With vdW-DF2, we obtain for P1 V3 in I4̄ an average DOS within approximately ±0.4 eV of the Fermi level of 0.911 states/eV per atom. With HSE, we obtain for Cu1 Mo1 Ti6 in I4/mmm an average DOS within approximately ±0.4 eV of the Fermi level of 0.904 states/eV per atom. With r2SCAN+SOC, we obtain for Ba6 Pd1 Rh1 in C2/m an average DOS within approximately ±0.4 eV of the Fermi level of 0.741 states/eV per atom. With r²SCAN, we obtain for In_Zn in Mg5 Zn4 in I4/mmm (on 1 of 12 sublattice sites) an average DOS within approximately ±0.4 eV of the Fermi level of 0.322 states/eV per atom. With GGA-PBEsol, we obtain for neutral Oᵢ in Au1 Ca6 Pt5 in Immm (24 atoms/cell) an average DOS within approximately ±0.4 eV of the Fermi level of 0.256 states/eV per atom. Calculations on Sn_Al in Nb₄AlC₃ MAX phase (12.5% Sn substitution) with TM yield an average DOS within approximately ±0.4 eV of the Fermi level of 0.328 states/eV per atom. Calculations on Zn_Mg (site 1 of 2) in Mg3 O2 Sc9 in P3̄m1 (on 1 of 6 sublattice sites) with LDA yield an average DOS within approximately ±0.4 eV of the Fermi level of 0.967 states/eV per atom. With HSE06+D3(BJ), we obtain for Br4 I2 Ir1 Li2 in C2/m (remark: doubtful: the cells may be in different spin or electronic states, so their differences needn't come from the stated change) an average DOS within approximately ±0.4 eV of the Fermi level of 0.250 states/eV per atom and an energy of mixing ΔE_mix (reference states: Li₂IrBr₆ and Li₂IrI₆, both in space group P3̄1m) of -2.665 meV/atom. With r²SCAN, we obtain for Li_Au (site 6 of 7) in Au7 Cu1 Pd2 Sn6 in Pm (on 1 of 14 sublattice sites) an average DOS within approximately ±0.4 eV of the Fermi level of 0.333 states/eV per atom. With GGA-PBEsol, we obtain for neutral V_Mo (next to 4 Mo and 4 Nb) in Mo3 Nb2 in R3̄m (35 atoms/cell) an average DOS within approximately ±0.4 eV of the Fermi level of 0.687 states/eV per atom. With BEEF-vdW, we obtain for C1 N1 Ti2 in P1̄ an average DOS within approximately ±0.4 eV of the Fermi level of 0.330 states/eV per atom. Calculations on Fe3 Ge2 Ni1 Zr3 in P31m with MGGAC yield an average DOS within approximately ±0.4 eV of the Fermi level of 0.659 states/eV per atom, a spin polarization around the Fermi energy of -29.87 % and a largest local magnetic moment (spin contribution) of 2.935 Bohr magnetons. Calculations on neutral V_Sr in Ag2 Al5 Sr1 in Immm (32 atoms/cell) with HISS yield an average DOS within approximately ±0.4 eV of the Fermi level of 0.246 states/eV per atom. Calculations on neutral Nᵢ in C1 N3 Nb4 Ta4 in P3m1 (48 atoms/cell) with GGA-PBEsol yield an average DOS within approximately ±0.4 eV of the Fermi level of 0.416 states/eV per atom. Calculations on La substituting for Sr in SrPdAg4 in F-43m (1 in 4) with LDA (remark: doubtful: the average over energy may be far from the value at the Fermi level itself, and can even change the other way) yield an average DOS within approximately ±0.4 eV of the Fermi level of 0.343 states/eV per atom. With r2SCAN-L, we obtain for Bi_Y (12-fold site) in Si3 Y1 in I4/mmm (on 1 of 8 sublattice sites) an average DOS within approximately ±0.4 eV of the Fermi level of 0.384 states/eV per atom. With r²SCAN, we obtain for Si_Al (next to 9 Al and 3 Co) in Al2 Co1 Cu2 in R3m (on 1 of 14 sublattice sites) an average DOS within approximately ±0.4 eV of the Fermi level of 0.433 states/eV per atom, a spin polarization around the Fermi energy of -27.27 % and a largest local magnetic moment (spin contribution) of 1.639 Bohr magnetons. Calculations on Ti2IrPtCu2Al2 in P-4m2 with SOGGA11 yield an average DOS within approximately ±0.4 eV of the Fermi level of 0.533 states/eV per atom. Calculations on Pt1 Ti3 in Pm3̄n with HISS yield an average DOS within approximately ±0.4 eV of the Fermi level of 0.807 states/eV per atom. Calculations on Al_Fe (site 3 of 3) in Fe2 Mn1 Ni1 Pt2 in P4/mmm (on 1 of 16 sublattice sites) with r2SCAN+rVV10 (remark: not the ground state) yield an average DOS within approximately ±0.4 eV of the Fermi level of 0.586 states/eV per atom, a spin polarization around the Fermi energy of -53.00 %, a net μ_spin per cell of 91.22 Bohr magnetons and a largest local magnetic moment (spin contribution) of 3.889 Bohr magnetons. Calculations on neutral V_Ca (5-fold site) in Ca5 Ge3 in I4/mcm (32 atoms/cell) with r²SCAN (remark: doubtful: the average over energy may be far from the value at the Fermi level itself, and can even change the other way) yield an average DOS within approximately ±0.4 eV of the Fermi level of 0.503 states/eV per atom. With optB86b-vdW, we obtain for Sb_Te (next to 1 Ti and 2 Zr) in Hf1 Te8 Ti1 Zr2 in P2/m (on 1 of 16 sublattice sites) an average DOS within approximately ±0.4 eV of the Fermi level of 0.388 states/eV per atom. With SOGGA11, we obtain for Ba1 Co4 P4 Y1 in P4/mmm (remark: doubtful: the cells may be in different spin or electronic states, so their differences needn't come from the stated change) an average DOS within approximately ±0.4 eV of the Fermi level of 0.800 states/eV per atom. Calculations on neutral V_Sc in In2 Pd5 Sc1 in I4/mmm (32 atoms/cell) with GGA-PBEsol yield an average DOS within approximately ±0.4 eV of the Fermi level of 0.424 states/eV per atom. Calculations on C15 CaPd₂ with LDA yield an average DOS within approximately ±0.4 eV of the Fermi level of 0.510 states/eV per atom. With optB86b-vdW, we obtain for P_N (next to 6 Ta) in C1 N2 Nb1 Ta2 in P3m1 (on 1 of 8 sublattice sites) an average DOS within approximately ±0.4 eV of the Fermi level of 0.433 states/eV per atom. Calculations on Se_Te (8-fold site) in Ni6 Sb1 Te2 in I4mm (on 1 of 8 sublattice sites) with HSE yield an average DOS within approximately ±0.4 eV of the Fermi level of 0.415 states/eV per atom. Calculations on neutral V_In in Ba5 In1 Si2 in I4/mcm (32 atoms/cell) with GGA-PBEsol yield an average DOS within approximately ±0.4 eV of the Fermi level of 0.862 states/eV per atom. Calculations on Fe5Al6 in C2/m with GGA-PBEsol yield an average DOS within approximately ±0.4 eV of the Fermi level of 0.862 states/eV per atom, a spin polarization around the Fermi energy of -41.36 % and a largest local magnetic moment (spin contribution) of 1.807 Bohr magnetons. With r²SCAN, we obtain for a neutral Sc vacancy in Sc4Ru3In in P4/mmm (32-atom cell) an average DOS within approximately ±0.4 eV of the Fermi level of 0.552 states/eV per atom. Calculations on neutral Nᵢ in Al6 Ir5 Rh1 in Cmmm (36 atoms/cell) with GGA-PBEsol yield an average DOS within approximately ±0.4 eV of the Fermi level of 0.263 states/eV per atom. With SG4, we obtain for Au_Ga in Cu2 Ga1 Ge1 La1 in I4mm (on 1 of 5 sublattice sites) an average DOS within approximately ±0.4 eV of the Fermi level of 0.418 states/eV per atom.